First-principles data

When the reaction Al(N(CH3)2)3* → Al(N(CH3)2)2* + N(CH3)2* on Al-terminated RuAl(100) precovered with 22.3 Ru per nm² (1.61 nm² cell) is calculated with harmonic transition-state theory on rev-vdW-DF2 (remark: this method missed its lab check on clean surfaces' barriers; the program warned about an electronic state; the search may have missed a lower arrangement of the layer; may be too fast, as any rise to the separated fragments isn't counted), the log10 of the forward rate coefficient in s⁻¹ at 200 °C is 5.7, the log10 of the forward rate coefficient in s⁻¹ at 300 °C is 7.0, the log10 of the forward rate coefficient in s⁻¹ at 400 °C is 7.9 and the log10 of the reaction probability per incident gas molecule at 300 °C is 0.0.
When MoBr4(ads) → MoBr3(ads) + Br(ads) on MoSi2(112) (tetragonal, Si termination, I precoverage 5.6 nm⁻²) (1.24 nm² surface supercell) is calculated with harmonic transition-state theory on rev-vdW-DF2 (remark: this method missed its lab check on clean surfaces' barriers; the surface itself rearranges; the layer rearranges into a higher form than its reference, and a lower one may exist; the search may have missed a lower arrangement of the layer; may be too fast, as any rise to the separated fragments isn't counted), the log10 of the forward rate coefficient in s⁻¹ at 200 °C is 3.0, the log10 of the forward rate coefficient in s⁻¹ at 300 °C is 4.6, the log10 of the forward rate coefficient in s⁻¹ at 400 °C is 5.8 and the log10 of the reactive sticking probability at 300 °C, assuming no blocking by the layer is -11.9.
We ran harmonic transition-state theory on rev-vdW-DF2 on the reaction HfCpNCl* → HfNCl* + (Cp)* on Hf/N-terminated HfN(100) (remark: this method missed its lab check on barriers; the saddle has no imaginary mode on a rigid slab; close to its periodic image, so may depend on the cell's size; the barrier may be too low, as DFT didn't follow the whole path; DFT didn't follow the whole path) and found that its log10 of the forward rate coefficient in s⁻¹ at 200 °C is -2.3, its log10 of the forward rate coefficient in s⁻¹ at 300 °C is 0.4, its log10 of the forward rate coefficient in s⁻¹ at 400 °C is 2.3 and its log10 of the reverse rate constant in s⁻¹ at 300 °C, per site at unit coverages is 3.8.
When dissociation of adsorbed AlHI into AlH* and I* on Al-terminated NiAl(100) is calculated with harmonic transition-state theory on optB88-vdW//rev-vdW-DF2 (remark: the same calculation in rev-vdW-DF2 missed its lab check on barriers), the log10 of the forward rate coefficient in s⁻¹ at 200 °C is 10.7, the log10 of the forward rate coefficient in s⁻¹ at 300 °C is 10.9, the log10 of the forward rate coefficient in s⁻¹ at 400 °C is 11.1 and the log10 of the reverse rate constant in s⁻¹ at 300 °C, per site at unit coverages is 6.0.
We ran harmonic transition-state theory on optB88-vdW//rev-vdW-DF2 on the reaction Ti(CH3)2Cp2* → Ti(CH2)(CH3)Cp2* + H* on Si-terminated C54-TiSi2(111) precovered with 17.6 Ti per nm² (1.82 nm² surface supercell) (remark: the same calculation in rev-vdW-DF2 missed its lab check on clean surfaces' barriers; the program warned about an electronic state; it may split as it lands; may be too fast, as any rise to the separated fragments isn't counted) and found that its log10 of the forward rate coefficient in s⁻¹ at 200 °C is 10.7, its log10 of the forward rate coefficient in s⁻¹ at 300 °C is 11.0 and its log10 of the forward rate coefficient in s⁻¹ at 400 °C is 11.3.
When the reaction Ru(dmbd)(CO)3* → Ru(CH3C(CH)C(CH2)CH3)(CO)3* + H* on Ru(0001) precovered with 7.5 CO per nm² (1.59 nm² cell, dmbd: 2,3-dimethylbutadiene) is calculated with harmonic transition-state theory on RPBE//rev-vdW-DF2 (remark: the barrier may be too high, as the path starts above the reactants' lowest state; only an estimate, as no saddle converged; may be too fast, as any rise to the separated fragments isn't counted; the reactant is unbound in this method, so this means little), the log10 of the forward rate coefficient in s⁻¹ at 200 °C is -2.0, the log10 of the forward rate coefficient in s⁻¹ at 300 °C is 0.8 and the log10 of the forward rate coefficient in s⁻¹ at 400 °C is 2.7.
When the reaction SiH3CH3* → SiH2CH3* + H* on Si-terminated PtSi(011) (axes b < a < c) precovered with 17.7 Pt per nm² (1.58 nm² surface supercell) is calculated with harmonic transition-state theory on RPBE//rev-vdW-DF2 (remark: an adsorbed state may be short-lived; it may split as it lands; no saddle was found on the path; the reactant is unbound in this method, so this means little), the log10 of the forward rate coefficient in s⁻¹ at 200 °C is 13.0, the log10 of the forward rate coefficient in s⁻¹ at 300 °C is 13.1 and the log10 of the forward rate coefficient in s⁻¹ at 400 °C is 13.1.
We ran harmonic transition-state theory on optB88-vdW//rev-vdW-DF2 on the reaction Rh(cod)(Cp)* → Rh(cod)* + (Cp)* on Rh(111) precovered with 5.7 NH per nm² (1.57 nm² cell, cod: 1,5-cyclooctadiene) (remark: the same calculation in rev-vdW-DF2 missed its lab check on clean surfaces' barriers; the barrier may be too high, as the path starts above the reactants' lowest state; a lower path may have been missed; may be too fast, as any rise to the separated fragments isn't counted) and found that its log10 of the forward rate coefficient in s⁻¹ at 200 °C is -11.4, its log10 of the forward rate coefficient in s⁻¹ at 300 °C is -7.1, its log10 of the forward rate coefficient in s⁻¹ at 400 °C is -4.1 and its log10 of the reactive sticking probability at 300 °C, assuming no blocking by the layer is -14.6.